Calculated properties

Calculations on a Ga_Mo center in Mo2C (space group Pbcn) (chemical-potential range limited by precipitation of the pure elements or by vacancies forming spontaneously, without other compounds as competing phases) with optB86b-vdW on r²SCAN geometries (remark: not checked against measurements) yield a heat of solution of bulk gallium at the Mo-rich limit of 1.82 eV and a heat of solution of bulk gallium at the C-rich limit of 1.54 eV.

With DD-PBE0 on r²SCAN geometries, we obtain for an extra Sc atom in amorphous Si2N2O (charge +1, Fermi level at mid-gap, mean over cells' lowest sites) (remark: not checked against measurements; a learned potential made the glass; the guest binds to a flaw of the glass in some cells; the glass settled further in some cells) a solution energy referenced to the isolated Sc atom of -5.67 eV.

Calculations on Ni_i in amorphous TiSi2O6 (charge 0 e, most stable site in each amorphous cell, cell-averaged) with PBEsol on r²SCAN geometries (remark: not checked against measurements; a learned potential made the glass; an electronic state is unsure) yield an E_sol vs. bulk Ni of 1.46 eV and a solution energy referenced to the isolated Ni atom of -4.00 eV.

With optB86b-vdW on r²SCAN geometries, we obtain for a Fe_Si center in TaSi2 (space group P6_222) (remark: not checked against measurements) a dissolution energy of Fe with elemental bulk Fe and Si as reference states of 1.14 eV.

Calculations on an Ir_Al center in OsAl (space group Pm-3m) with optB86b-vdW on r²SCAN geometries (remark: not checked against measurements) yield a dissolution energy of Ir with elemental bulk Ir and Al as reference states of 2.08 eV.

Calculations on one iodine atom captured by a single vacancy in W (space group Pm-3n) (I in V_W at the preferred W site, CN = 14 W, vacancy cost included, I from I2(g)) with PBEsol on rescaled r²SCAN geometries (remark: not checked against measurements) yield an E_sol (no ZPE) of 4.27 eV and a dissolution energy with r2SCAN zero-point correction of 4.29 eV.

Calculations on one additional Rh atom in a low-density amorphous SiO2 network (q = +2, E_F = E_g/2 above the VBM, average of the lowest-energy sites of all cells) with PBEsol on r²SCAN geometries (remark: not checked against measurements; the glass is a bond-switching model) yield an E_sol vs. bulk Rh of 6.98 eV and a solution energy referenced to the isolated Rh atom of 0.31 eV.

With PBEsol on r²SCAN geometries, we obtain for interstitial Re in WC (space group P-6m2) (remark: not checked against measurements) an E_sol(Re) vs. bulk Re of 11.38 eV.

With HSE06 on r²SCAN geometries, we obtain for an extra Rh atom in amorphous GeO2 (charge -1, Fermi level at mid-gap, mean over cells' lowest sites) (remark: not checked against measurements; a learned potential made the glass) a solution energy referenced to the isolated Rh atom of -0.63 eV.

With PBEsol on r²SCAN geometries, we obtain for a Mg_Si center in ZrSi2 (space group Cmcm) (energetically preferred site among the inequivalent ones) (remark: not checked against measurements) a dissolution energy of Mg with elemental bulk Mg and Si as reference states of 0.77 eV.

With r²SCAN, we obtain for a Re_i center in Ta4N3 (space group I4/mmm) (vacancy-ordered rock-salt structure) (remark: not checked against measurements; the ideal crystal is unstable in this method) an E_sol(Re) vs. bulk Re of 8.26 eV.

Calculations on interstitial S in WSi2 (space group I4/mmm) (most stable site, S next to 6 Si and 2 W, S taken from S2 gas) with r²SCAN+rVV10 on rescaled r²SCAN geometries (remark: not checked against measurements) yield an E_sol (no ZPE) of 6.46 eV and a dissolution energy with r2SCAN zero-point correction of 6.52 eV.

With r²SCAN+rVV10, we obtain for one Ar atom in non-crystalline InGaZnO4 (most favorable site in one cell, center to nearest glass atom 2.1 Å before insertion, shortest contact after insertion 2.70 Å for Ar–O) (remark: not checked against measurements; a learned potential made the glass; bonds of the glass change) a solution energy (relative to the free gas, negative if bound) of 1.61 eV and a ZPE correction to the solution energy of 0.03 eV.

With r²SCAN+rVV10 on rescaled r²SCAN geometries, we obtain for Br trapped at a vacancy of Ni in Ni2Si (space group Pnma) (the lowest of the inequivalent Ni sites, Br next to 9 Ni and 1 Si, one Si atom moved from its own site to a site of Ni, including the vacancy's formation, Br taken from HBr with release of H2, removed Ni referred to the pure element) (remark: not checked against measurements) an E_sol (no ZPE) of 6.15 eV and a dissolution energy with r2SCAN zero-point correction of 6.16 eV.

Calculations on an Os_Ti center in TiC (space group Fm-3m) (chemical-potential range limited by precipitation of the pure elements or by vacancies forming spontaneously, without other compounds as competing phases) with PBEsol on r²SCAN geometries (remark: not checked against measurements) yield a heat of solution of bulk osmium at the Ti-rich limit of 1.86 eV and a heat of solution of bulk osmium at the C-rich limit of 1.19 eV.

With r²SCAN, we obtain for a Re_Si center in NiSi2 (space group Fm-3m) (chemical-potential range limited by precipitation of the pure elements or by vacancies forming spontaneously, without other compounds as competing phases) (remark: not checked against measurements) a heat of solution of bulk rhenium at the Ni-rich limit of 1.06 eV and a heat of solution of bulk rhenium at the Si-rich limit of 1.23 eV.

With PBEsol on r²SCAN geometries, we obtain for Au_i in amorphous Si3N4 (charge 0 e, most stable site in each amorphous cell, cell-averaged) (remark: not checked against measurements; a learned potential made the glass; the guest binds to a flaw of the glass in some cells) an E_sol vs. bulk Au of 2.28 eV and a solution energy referenced to the isolated Au atom of -1.45 eV.

With DD-PBE0 on r²SCAN geometries, we obtain for Y_i in amorphous AlN (q = +3, E_F = E_g/2 above the VBM, average of the lowest-energy sites of all cells) (remark: not checked against measurements; a learned potential made the glass) a solution energy referenced to the isolated Y atom of -4.41 eV.

Calculations on a Pt_Hf center in HfC (space group Fm-3m) (chemical-potential range limited by precipitation of the pure elements or by vacancies forming spontaneously, without other compounds as competing phases) with PBEsol on r²SCAN geometries (remark: not checked against measurements) yield a heat of solution of bulk platinum at the Hf-rich limit of 4.30 eV and a heat of solution of bulk platinum at the C-rich limit of 3.08 eV.

Calculations on one H2O molecule in non-crystalline GeSe2 (most favorable site in one cell, center to nearest glass atom 3.13 Å before insertion, shortest contact after insertion 2.61 Å for H–Se) with rev-vdW-DF2 on r²SCAN+rVV10 geometries (remark: not checked against measurements; a learned potential made the glass) yield a solution energy (relative to the free gas, negative if bound) of -0.50 eV.

Calculations on Co_i in amorphous Sc2O3 (q = +3, E_F = E_g/2 above the VBM, average of the lowest-energy sites of all cells) with DD-PBE0 on r²SCAN geometries (remark: not checked against measurements; a learned potential made the glass) yield a solution energy referenced to the isolated Co atom of -2.36 eV.

Calculations on Li on Ta's site in TaN (space group P-62m) (the lowest of the inequivalent sites, rich limits set by the pure elements or spontaneous vacancies, ignoring other compounds) with optB86b-vdW on r²SCAN geometries (remark: not checked against measurements; may not be converged with the cell's size) yield a heat of solution of bulk lithium at the Ta-rich limit of 0.66 eV and a heat of solution of bulk lithium at the N-rich limit of -2.02 eV.

With r²SCAN, we obtain for an Os_Al center in AuAl2 (space group Fm-3m) (remark: not checked against measurements) a dissolution energy of Os with elemental bulk Os and Al as reference states of 3.07 eV.

With PBEsol on r²SCAN geometries, we obtain for Mo_i in amorphous MgSiO3 (q = +1, E_F = E_g/2 above the VBM, average of the lowest-energy sites of all cells) (remark: not checked against measurements; a learned potential made the glass; the glass settled further in some cells) an E_sol vs. bulk Mo of 4.07 eV and a solution energy referenced to the isolated Mo atom of -3.05 eV.